Simulation summary

Calculations on Ba$_2$IrGaN [No. 123] with r²SCAN+rVV10 yield a R at λ = 450 nm of 43 %, a R at λ = 550 nm of 44 %, a R at λ = 633 nm of 56 % and a R at λ = 650 nm of 60 %.